According to r2SCAN+rVV10, Cr replacing W in C2 Si1 W1 (R3m, No. 160) (substituted fraction x = 1/7) (remark: doubtful: the cell isn't fully relaxed) has a density of states within about 0.4 eV of the Fermi level of 0.412 states/eV per atom, a net spin moment of the cell of 0.004 μB and a largest spin moment on one atom of 0.001 μB.

At the optB86b-vdW level, Co3 Ge1 Pt1 Si3 (R3, No. 146) (remark: doubtful: the average over energy may be far from the value at the Fermi level itself, and can even change the other way) shows a density of states within about 0.4 eV of the Fermi level of 0.398 states/eV per atom.

According to PBE+D3(BJ), Nb replacing Ta in Mo1 Se3 Ta1 Te1 (P3m1, No. 156) (substituted fraction x = 1/4) (remark: doubtful: the cells may differ in a second way, such as a distortion that only some of them made, so their differences needn't come from the stated change) has a density of states within about 0.4 eV of the Fermi level of 0.390 states/eV per atom.

According to DFT (r2SCAN), Li1 Mn2 Na1 S4 (Pmm2, No. 25) (remark: not the ground state; doubtful) has a density of states within about 0.4 eV of the Fermi level of 0.301 states/eV per atom and a spin polarisation near the Fermi level of 99.87 %.